Relaxed structures from a DFT study of O on As's site at the As core of the Frank partial of vacancy type in GaAs (F-43m)

They can include metastable forms and reference structures, such as a clean host or a free molecule. Learned potentials proposed many of the starting structures, and made any amorphous part.

The defect in the dipole's cell (As307Ga308O, charge +2, net moment 1 μB), relaxed in r2SCAN:
616
Lattice="21.3215 -21.2769 -1.8854 20.0624 21.2769 1.9412 0 0 16.0337" pbc="T T T"
Ga 10.255 -3.726 -0.055
Ga 26.382 -11.081 0.048
As 26.345 -8.616 0.038
Ga 28.579 -7.624 -0.011
Ga 14.82 -7.402 0.049
Ga 7.859 -6.707 0.041
As 21.718 -5.314 0.049
As 28.541 -5.21 0.003
As 14.835 -4.96 0.039
Ga 24.024 -4.559 0.042
As 7.892 -4.244 0.028
Ga 30.555 -3.837 0.037
Ga 3.347 -3.007 0.028
As 24.081 -2.121 0.035
Ga 29.512 -1.677 0.031
Ga 26.342 -1.231 0.023
Ga 12.631 -0.823 0.047
As 3.484 -0.527 0.04
As 19.136 -18.325 0.096
Ga 21.529 -17.578 0.099
As 21.647 -15.117 0.078
Ga 24.017 -14.358 0.069
Ga 16.981 -14.1 0.079
As 24.049 -11.893 0.056
As 17.039 -11.635 0.069
Ga 19.391 -10.951 0.067
Ga 12.443 -10.436 0.076
As 19.405 -8.498 0.059
As 12.457 -7.982 0.082
Ga 21.733 -7.763 0.056
As 33.113 -7.289 0.081
Ga 35.328 -6.157 0.073
Ga 17.181 -4.33 0.051
As 35.303 -3.658 0.066
Ga 37.665 -2.807 0.064
As 17.211 -1.9 0.059
Ga 19.531 -1.166 0.051
As 37.726 -0.32 0.052
As 12.68 1.498 0.8
Ga 10.026 6.549 1.6
As 7.55 5.969 1.898
As 13.921 7.7 1.91
Ga 16.224 8.609 1.944
Ga 27.639 -14.347 2.023
As 25.174 -5.335 2.044
Ga 27.433 -4.406 2.027
As 4.484 -3.891 2.035
Ga 6.867 -3.266 2.044
As 20.66 -2.015 2.048
As 27.713 -1.965 2.027
Ga 22.974 -1.256 2.043
As 7.127 -0.774 2.044
As 34.075 -0.262 2.047
Ga 4.789 0.243 2.018
Ga 31.867 1.009 2.031
As 22.949 1.174 2.033
As 16.203 1.333 2.046
Ga 25.263 1.948 2.026
Ga 18.482 2.111 2.036
As 4.97 2.733 1.995
Ga 7.366 3.449 1.991
As 32.16 3.484 2.021
Ga 34.552 4.039 2.025
As 25.261 4.353 2.017
As 18.44 4.54 2.023
As 11.387 4.617 2.042
Ga 27.617 4.911 2.017
Ga 13.79 5.295 2.03
Ga 20.754 5.301 2.016
As 34.679 6.52 2.014
As 27.711 7.341 2.006
As 20.815 7.736 1.993
Ga 30.099 7.836 2.009
Ga 23.139 8.459 1.999
As 30.134 10.289 1.999
As 23.183 10.898 1.986
As 16.298 11.056 1.963
Ga 11.809 11.556 1.999
Ga 25.525 11.562 1.99
Ga 18.614 11.87 1.968
As 25.556 14.005 1.979
As 18.638 14.328 1.964
Ga 20.979 15.089 1.97
As 21.04 17.548 1.962
As 22.725 -18.405 2.105
Ga 17.964 -17.474 2.098
As 25.248 -15.162 2.051
As 18.11 -15 2.085
Ga 20.482 -14.275 2.085
As 20.536 -11.812 2.071
As 27.582 -11.812 2.06
As 13.571 -11.353 2.069
Ga 22.883 -11.058 2.066
Ga 15.926 -10.726 2.072
Ga 29.68 -10.439 2.131
As 22.883 -8.597 2.058
As 15.939 -8.271 2.065
As 29.761 -8.014 2.06
Ga 25.199 -7.79 2.052
As 8.962 -7.618 2.052
Ga 18.287 -7.626 2.064
Ga 11.311 -7.02 2.057
Ga 31.905 -6.654 2.079
As 18.293 -5.181 2.058
As 11.319 -4.535 2.052
Ga 20.611 -4.458 2.054
Ga 13.724 -4.163 2.066
As 31.883 -4.166 2.059
Ga 34.07 -2.864 2.062
As 13.683 -1.76 2.07
Ga 16.054 -1.072 2.05
Ga 38.967 0.477 2.056
As 9.778 10.117 2.178
As 12.634 1.569 3.336
As 10.508 8.062 3.401
Ga 12.9 8.535 3.914
As 12.461 -7.973 4.038
Ga 3.353 -2.99 4.032
As 17.21 -1.893 4.047
Ga 29.514 -1.663 4.028
Ga 19.533 -1.163 4.044
Ga 26.348 -1.229 4.042
As 3.494 -0.507 4.005
Ga 1.174 0.4 3.997
As 30.526 0.52 4.041
Ga 35.372 0.549 4.043
As 26.372 1.151 4.041
Ga 21.822 2.016 4.04
Ga 14.969 2.169 3.95
As 8.523 2.538 4.02
As 35.638 3.071 4.035
Ga 3.806 3.634 3.992
As 28.718 4.116 4.042
As 21.852 4.45 4.028
Ga 31.115 4.474 4.038
As 14.986 4.565 4.019
Ga 24.174 5.178 4.039
Ga 17.295 5.377 4.011
As 31.219 6.926 4.02
Ga 33.591 7.467 4.022
As 24.239 7.605 4.009
As 17.369 7.808 3.957
Ga 26.59 8.246 3.991
Ga 19.688 8.587 3.982
As 26.64 10.676 3.988
As 13.009 10.931 3.99
As 19.743 11.034 3.977
Ga 29.019 11.202 4
Ga 22.072 11.775 3.984
Ga 15.235 11.907 3.987
As 22.114 14.23 3.976
As 15.193 14.358 3.966
Ga 24.467 14.918 3.985
Ga 17.51 15.184 3.97
As 17.526 17.642 3.958
Ga 19.891 18.413 3.963
As 19.98 20.886 3.953
As 19.141 -18.323 4.103
Ga 21.534 -17.575 4.106
As 21.667 -15.114 4.086
Ga 24.047 -14.355 4.077
Ga 16.984 -14.104 4.089
As 24.041 -11.889 4.077
As 17.039 -11.639 4.076
Ga 26.366 -11.071 4.079
As 30.895 -11.064 4.096
Ga 19.392 -10.954 4.077
Ga 12.451 -10.426 4.058
As 26.333 -8.603 4.068
As 19.407 -8.5 4.068
Ga 21.736 -7.766 4.065
Ga 28.535 -7.545 4.098
Ga 14.825 -7.398 4.081
As 33.088 -7.315 4.079
Ga 7.859 -6.707 4.059
Ga 35.306 -6.168 4.079
As 21.722 -5.316 4.057
As 28.507 -5.15 4.073
As 14.84 -4.957 4.088
Ga 24.029 -4.562 4.054
Ga 17.185 -4.324 4.065
As 7.895 -4.241 4.06
Ga 30.549 -3.825 4.072
As 35.295 -3.662 4.065
Ga 37.66 -2.807 4.073
As 24.088 -2.123 4.05
Ga 12.629 -0.771 4.075
As 37.724 -0.319 4.059
Ga 8.228 0.035 4.136
As 19.51 1.272 4.07
Ga 10.909 3.307 4.082
Ga 10.256 -3.712 4.151
As 10.316 -1.286 4.791
Ga 28.59 1.829 4.8
Ga 9.507 7.751 5.707
As 7.489 6.167 5.924
As 13.985 7.684 5.917
As 4.457 -3.9 6.04
Ga 6.816 -3.25 6.048
As 6.886 -0.73 6.046
Ga 4.663 0.314 6.024
Ga 31.926 0.891 6.044
As 22.908 1.162 6.043
Ga 25.194 1.903 6.039
Ga 18.331 2.139 6.047
As 4.999 2.802 6.005
As 32.159 3.422 6.032
Ga 7.435 3.575 6.004
Ga 34.539 4.031 6.038
As 25.302 4.332 6.027
As 18.399 4.566 6.035
Ga 27.642 5.05 6.025
Ga 13.807 5.253 6.034
Ga 20.728 5.298 6.025
As 34.68 6.513 6.03
As 27.698 7.443 6.016
As 20.785 7.737 6.002
Ga 30.103 7.857 6.018
Ga 23.118 8.462 6.006
Ga 16.248 8.609 5.959
As 30.142 10.306 6.008
As 23.178 10.9 5.992
As 16.338 11.06 5.984
Ga 11.729 11.502 5.964
Ga 25.528 11.543 5.998
Ga 18.638 11.879 5.989
As 25.559 13.994 5.991
As 18.652 14.337 5.975
Ga 20.989 15.097 5.979
As 21.049 17.557 5.968
As 22.724 -18.404 6.114
Ga 17.968 -17.473 6.106
As 25.238 -15.16 6.097
As 18.12 -14.998 6.095
Ga 20.499 -14.277 6.097
Ga 27.612 -14.321 6.079
As 20.534 -11.813 6.085
As 27.585 -11.807 6.092
As 13.562 -11.331 6.077
Ga 22.877 -11.06 6.085
Ga 15.926 -10.74 6.082
Ga 29.77 -10.567 6.148
As 22.876 -8.598 6.075
As 15.944 -8.292 6.076
As 29.796 -8.098 6.097
Ga 25.187 -7.788 6.077
As 8.978 -7.624 6.061
Ga 18.289 -7.631 6.074
Ga 11.363 -7.143 6.066
Ga 31.905 -6.676 6.089
As 25.166 -5.33 6.067
As 18.294 -5.189 6.067
As 11.404 -4.713 6.061
Ga 20.612 -4.465 6.065
Ga 27.402 -4.349 6.073
As 31.89 -4.176 6.076
Ga 13.725 -4.023 6.073
Ga 34.085 -2.882 6.072
As 20.638 -2.025 6.057
As 27.722 -1.925 6.06
As 13.81 -1.554 6.082
Ga 22.957 -1.268 6.054
Ga 16.16 -1.014 6.064
As 34.133 -0.291 6.056
Ga 38.978 0.477 6.064
As 15.978 1.4 6.066
As 11.433 4.627 6.154
As 10.308 -1.272 7.316
Ga 28.591 1.831 7.274
As 10.803 7.035 7.618
Ga 8.23 0.067 7.949
Ga 12.816 8.409 7.906
As 12.932 10.836 7.948
As 7.897 -4.233 8.042
Ga 10.257 -3.701 7.964
Ga 3.355 -2.987 8.042
As 3.498 -0.501 8.049
Ga 1.175 0.401 8.034
As 30.523 0.521 8.043
As 26.374 1.154 8.04
As 19.507 1.275 8.025
Ga 21.819 2.02 8.041
As 8.544 2.579 8.029
As 35.641 3.067 8.042
Ga 3.801 3.639 8.002
As 28.719 4.123 8.011
As 21.849 4.454 8.028
Ga 31.117 4.474 8.02
Ga 24.171 5.18 8.01
Ga 17.281 5.393 8.048
As 31.22 6.927 8.02
Ga 33.587 7.482 8.026
As 24.229 7.607 8.015
As 17.344 7.825 8.006
Ga 26.583 8.245 8.035
Ga 19.67 8.588 8.007
As 26.635 10.674 8.015
As 19.756 11.033 7.993
Ga 29.013 11.201 8.011
Ga 22.08 11.773 7.998
Ga 15.168 11.86 7.968
As 22.112 14.226 7.986
As 15.176 14.328 7.965
Ga 24.459 14.911 7.989
Ga 17.497 15.172 7.974
As 17.524 17.637 7.964
Ga 19.894 18.417 7.969
As 20.007 20.892 7.958
As 19.141 -18.324 8.112
Ga 21.536 -17.574 8.118
As 21.674 -15.114 8.109
Ga 24.058 -14.356 8.118
Ga 16.986 -14.103 8.096
As 24.039 -11.891 8.097
As 17.042 -11.638 8.089
Ga 26.365 -11.083 8.098
Ga 19.394 -10.954 8.09
Ga 12.444 -10.434 8.091
As 26.333 -8.611 8.085
As 19.409 -8.5 8.081
As 12.458 -7.978 8.097
Ga 21.736 -7.766 8.082
Ga 28.534 -7.549 8.083
Ga 14.82 -7.395 8.068
As 33.11 -7.362 8.069
Ga 7.862 -6.7 8.057
Ga 35.31 -6.184 8.084
As 21.722 -5.316 8.072
As 28.509 -5.156 8.076
As 14.836 -4.95 8.059
Ga 24.028 -4.561 8.075
Ga 17.183 -4.323 8.068
Ga 30.549 -3.827 8.081
As 35.298 -3.673 8.078
Ga 37.66 -2.811 8.08
As 24.087 -2.122 8.061
As 17.21 -1.893 8.077
Ga 29.514 -1.664 8.06
Ga 19.531 -1.16 8.067
Ga 26.347 -1.226 8.061
Ga 12.6 -0.721 8.068
As 37.725 -0.321 8.07
Ga 35.374 0.546 8.068
As 14.96 4.62 8.083
Ga 14.944 2.22 8.163
Ga 10.917 3.418 8.233
As 12.604 1.638 8.843
Ga 29.806 -10.62 9.946
As 9.751 9.898 9.89
As 29.819 -8.151 10.046
As 4.488 -3.885 10.046
As 7.135 -0.753 10.041
Ga 4.796 0.262 10.034
As 22.949 1.177 10.047
Ga 25.262 1.953 10.048
Ga 18.47 2.128 10.049
As 4.972 2.758 10.014
Ga 7.368 3.492 10.02
As 32.162 3.482 10.04
Ga 34.553 4.039 10.043
As 25.261 4.357 10.034
As 18.428 4.558 10.038
Ga 27.619 4.911 10.035
Ga 20.745 5.309 10.033
As 7.475 6.044 9.976
As 34.683 6.519 10.03
Ga 9.762 7.106 9.958
As 27.711 7.341 10.022
As 20.784 7.745 10.018
As 13.895 7.762 10.008
Ga 30.099 7.837 10.025
Ga 23.117 8.462 10.018
Ga 16.196 8.626 10.013
As 30.135 10.29 10.016
As 23.18 10.902 10.008
As 16.32 11.072 9.976
Ga 11.728 11.434 9.957
Ga 25.524 11.565 10.01
Ga 18.627 11.88 9.987
As 25.559 14.009 9.996
As 18.649 14.338 9.98
Ga 20.987 15.098 9.987
As 21.049 17.559 9.978
As 22.723 -18.411 10.124
Ga 17.965 -17.477 10.113
As 25.29 -15.173 10.129
As 18.111 -15.002 10.102
Ga 27.715 -14.378 10.145
Ga 20.484 -14.279 10.104
As 27.624 -11.854 10.084
As 20.537 -11.815 10.098
As 13.57 -11.354 10.084
Ga 22.884 -11.061 10.103
Ga 15.924 -10.727 10.087
As 22.883 -8.6 10.09
As 15.938 -8.273 10.079
Ga 25.199 -7.794 10.093
As 8.964 -7.615 10.066
Ga 18.286 -7.626 10.08
Ga 11.313 -7.014 10.071
Ga 31.914 -6.701 10.057
As 25.172 -5.338 10.085
As 18.292 -5.183 10.072
As 11.319 -4.526 10.065
Ga 20.609 -4.456 10.07
Ga 27.43 -4.404 10.106
As 31.895 -4.201 10.074
Ga 13.716 -4.126 10.07
Ga 6.871 -3.251 10.051
Ga 34.071 -2.877 10.074
As 20.659 -2.015 10.061
As 27.707 -1.964 10.085
As 13.666 -1.709 10.068
Ga 22.97 -1.253 10.061
Ga 16.047 -1.052 10.062
As 34.074 -0.269 10.062
Ga 38.969 0.477 10.071
Ga 31.869 1.006 10.053
As 16.185 1.355 10.053
Ga 13.726 5.361 10.072
As 11.264 4.931 10.2
As 12.623 1.602 11.356
Ga 3.347 -3.001 12.043
As 17.209 -1.893 12.049
Ga 29.516 -1.687 12.042
As 3.488 -0.52 12.01
Ga 1.171 0.394 12.014
Ga 14.967 2.191 11.966
As 8.508 2.518 12.036
Ga 10.877 3.315 11.996
Ga 3.803 3.626 12.022
As 21.855 4.452 12.037
As 14.978 4.588 12.024
Ga 17.292 5.386 12.035
As 31.219 6.924 12.034
Ga 33.59 7.466 12.035
As 24.239 7.608 12.019
As 17.332 7.817 12.023
Ga 26.591 8.248 12.005
Ga 19.662 8.589 12.023
As 26.642 10.678 12.005
As 12.999 10.903 11.963
As 19.734 11.035 12.005
Ga 29.021 11.205 12.016
Ga 22.067 11.776 12.007
Ga 15.219 11.891 11.983
As 22.114 14.231 11.994
As 15.19 14.345 11.978
Ga 24.468 14.922 12.001
Ga 17.505 15.179 11.983
As 17.526 17.639 11.972
Ga 19.89 18.414 11.977
As 19.983 20.888 11.965
As 19.138 -18.327 12.12
Ga 21.53 -17.581 12.123
As 21.659 -15.119 12.108
Ga 24.037 -14.368 12.103
Ga 16.977 -14.106 12.101
As 24.068 -11.9 12.102
As 17.034 -11.641 12.092
Ga 26.413 -11.097 12.09
Ga 19.385 -10.954 12.095
Ga 12.45 -10.427 12.072
As 26.362 -8.631 12.093
As 19.401 -8.501 12.085
As 12.46 -7.974 12.05
Ga 21.726 -7.763 12.084
Ga 28.619 -7.681 12.105
Ga 14.821 -7.394 12.088
As 33.105 -7.319 12.074
Ga 7.859 -6.707 12.072
Ga 35.318 -6.171 12.091
As 21.712 -5.315 12.076
As 28.563 -5.252 12.098
As 14.836 -4.95 12.085
Ga 24.015 -4.557 12.076
Ga 17.182 -4.323 12.073
As 7.894 -4.241 12.068
Ga 30.559 -3.85 12.084
As 35.301 -3.667 12.078
Ga 37.663 -2.811 12.088
As 24.075 -2.119 12.07
Ga 19.53 -1.162 12.053
Ga 26.334 -1.226 12.069
Ga 12.614 -0.754 12.086
As 37.725 -0.322 12.074
Ga 8.223 0.019 12.145
As 30.527 0.501 12.059
Ga 35.371 0.543 12.058
As 26.369 1.153 12.061
As 19.511 1.272 12.073
Ga 21.821 2.019 12.051
As 35.638 3.066 12.051
As 28.72 4.108 12.057
Ga 31.115 4.472 12.055
Ga 24.175 5.182 12.054
Ga 12.838 8.505 12.071
Ga 10.257 -3.718 12.168
As 10.478 7.914 12.526
As 10.313 -1.295 12.81
Ga 28.594 1.819 12.814
As 9.801 9.996 13.778
Ga 11.789 11.514 13.947
Ga 4.642 0.263 14.043
As 4.964 2.734 14.027
As 32.157 3.417 14.047
Ga 7.378 3.458 14.049
As 25.302 4.336 14.042
As 18.416 4.554 14.039
Ga 27.644 5.045 14.039
Ga 20.74 5.294 14.038
As 34.674 6.51 14.044
As 27.7 7.439 14.027
As 20.803 7.733 14.014
Ga 30.104 7.857 14.031
Ga 23.131 8.463 14.02
As 30.142 10.306 14.024
As 23.179 10.9 14.01
As 16.29 11.041 14.008
Ga 25.529 11.545 14.014
Ga 18.605 11.865 14.012
As 25.559 13.994 14.006
As 18.636 14.324 13.992
Ga 20.977 15.087 13.996
As 21.041 17.547 13.982
As 22.71 -18.422 14.132
Ga 17.964 -17.475 14.122
As 25.22 -15.202 14.112
As 18.106 -14.999 14.108
Ga 27.609 -14.46 14.1
Ga 20.478 -14.276 14.106
As 27.617 -11.939 14.099
As 20.534 -11.813 14.097
As 13.558 -11.332 14.093
Ga 22.88 -11.057 14.09
Ga 29.908 -10.955 14.091
Ga 15.921 -10.739 14.096
As 22.878 -8.596 14.084
As 29.911 -8.368 14.089
As 15.938 -8.291 14.086
Ga 25.193 -7.789 14.076
As 8.976 -7.625 14.076
Ga 18.282 -7.63 14.088
Ga 11.362 -7.153 14.081
Ga 31.922 -6.731 14.09
As 25.171 -5.332 14.072
As 18.285 -5.188 14.08
As 11.405 -4.726 14.074
Ga 20.602 -4.462 14.079
Ga 27.424 -4.385 14.058
As 31.904 -4.216 14.081
Ga 13.727 -4.041 14.077
As 4.449 -3.911 14.054
Ga 6.811 -3.271 14.061
Ga 34.089 -2.895 14.084
As 20.629 -2.023 14.07
As 27.72 -1.952 14.057
As 13.818 -1.579 14.072
Ga 22.945 -1.264 14.068
Ga 16.166 -1.029 14.072
As 6.877 -0.761 14.052
As 34.132 -0.299 14.072
Ga 38.976 0.474 14.079
Ga 31.926 0.885 14.058
As 22.905 1.165 14.055
As 15.995 1.383 14.06
Ga 25.19 1.909 14.053
Ga 18.346 2.129 14.055
Ga 34.537 4.028 14.053
Ga 13.827 5.231 14.059
As 7.601 5.953 14.077
As 13.904 7.656 14.063
Ga 16.203 8.588 14.054
As 11.497 4.344 14.153
Ga 10.151 6.414 14.386
As 10.316 -1.306 15.334
Ga 28.592 1.825 15.288
Ga 8.215 -0.017 15.974
As 26.371 1.15 16.047
As 19.513 1.268 16.04
As 8.522 2.463 16.048
Ga 3.785 3.6 16.021
As 28.718 4.117 16.028
As 21.855 4.449 16.043
Ga 31.115 4.473 16.035
Ga 24.175 5.18 16.027
As 31.217 6.926 16.036
O 10.79 7.29 16.006
Ga 33.584 7.481 16.042
As 24.241 7.606 16.027
As 17.397 7.797 16.019
Ga 26.592 8.242 16.048
Ga 12.545 8.272 15.999
Ga 19.708 8.584 16.02
As 26.636 10.672 16.03
As 12.835 10.753 15.995
As 19.747 11.028 16.008
Ga 29.013 11.2 16.027
Ga 15.106 11.804 15.999
Ga 22.074 11.77 16.014
As 22.105 14.221 16.002
As 15.149 14.293 15.987
Ga 24.454 14.904 16.004
Ga 17.476 15.149 15.992
As 17.513 17.62 15.981
Ga 19.886 18.402 15.985
As 20.001 20.879 15.972
Ga 1.164 0.385 16.051
As 30.523 0.51 16.056
Ga 35.373 0.544 16.082
Ga 21.823 2.016 16.057
As 35.639 3.065 16.058
As 15 4.564 16.079
Ga 17.312 5.366 16.056
Ga 14.986 2.168 16.165
Ga 10.928 3.121 16.203
